purple plague (AuAl2) (Fm-3m) (-0.75% uniaxial strain along [001]) was studied in PET-OMat-S (machine-learned potential) (remark: without LO-TO splitting), where its highest-frequency Γ mode without LO–TO splitting equals 238 cm-1.
Within r2SCAN+rVV10, Co₄NbTi (Pmma) (biaxial ε∥ = +2.4%, (010) plane) (remark: doubtful) is found to have a D(E) averaged from about 0.4 eV below to about 0.4 eV above EF of 1.145 states/eV per atom, a spin polarization near the Fermi level of -8.78 % and a maximum spin magnetic moment on a single atom of 1.489 μB.
GaInCu₂O₄ (P3̄m1) was studied in PBE, where its elastic stiffness constant C33 equals 368.4 GPa, its elastic stiffness constant C44 equals 23.16 GPa, its Hill-averaged Poisson ratio equals 0.355, its longitudinal sound velocity vl (polycrystalline) equals 5.537 km s⁻¹, its transverse sound velocity vt of the polycrystalline aggregate equals 2.622 km s⁻¹ and its θD^el equals 374.9 K.
Within PBEsol, Zn2HfSiO6 (R3) is found to have an atomic volume of 10.0 Å3/atom.
Within PBEsol, Na3Cl2Br (P-6m2) (+1.5% biaxial strain in the (0001) plane) is found to have a min. optical phonon freq. at Γ (imag. as negative) of 57.20 cm-1 and an average ε∞ of 2.665.
HfVO4 (Pmc21) was studied in SevenNet-0 (machine-learned potential), where its bulk modulus K equals 61 GPa.
LuNbO4 (Cmmm) (on the lattice of LaNbO4) was studied in PBEsol, where its calculated Eg (direct) equals 2.178 eV.
TaFeLaNaO₆ (F4̄3m) (under an applied pressure of 6 GPa) was studied in r²SCAN, where its net magnetization equals 0.10 Bohr magnetons per atom.
Within rigid-ion Morse (force field), Sn₂AlCuO₆ (R3) is found to have a bulk modulus K of 164 GPa.
NbTa₃O₁₀ (Pm) (biaxial ε∥ = -1.2%, (010) plane) was studied in HSE06@PBE, where its calculated Eg (direct) equals 4.112 eV.
Within PBE+D3(BJ), NiO2 (R-3m) is found to have a calculated Eg (direct) of 1.137 eV.
Within PBEsol, Ni₂Co₂FeAl₃ (I4mm) (+1.6% [100] uniaxial strain) is found to have a D(E) averaged from about 0.2 eV below to about 0.2 eV above EF of 0.555 states/eV per atom, a spin polarization near the Fermi level of -19.65 %, a maximum spin magnetic moment on a single atom of 2.765 μB, an energy relative to the unstrained structure of 2.175 meV/atom and a uniaxial stress (tension positive) of 4.128 GPa.
hexagonal sodium antimonide was studied in HSE06@PBE, where its calculated Eg (direct) equals 1.032 eV. In experiments on it, the band gap is 1.1 eV (hexagonal, n-type photocathode).
SnInAg₂ (Cmmm) (biaxial ε∥ = +2%, (010) plane) was studied in PBEsol, where its average vF equals 10.71 10⁵ m/s.
Within r²SCAN, PtCo₂Fe₃ (Cmmm) (remark: doubtful: it includes the strain energy of another functional's geometry) is found to have a ΔHf of -0.18 eV/atom.
Within PBEsol, Ge₂Si₃C₃Sn₂ (R3m) (biaxial ε∥ = -2%, (0001) plane) (remark: doubtful: the k-mesh, or the interpolation on it, may be too coarse) is found to have a D(E) averaged from about 0.2 eV below to about 0.2 eV above EF of 0.111 states/eV per atom.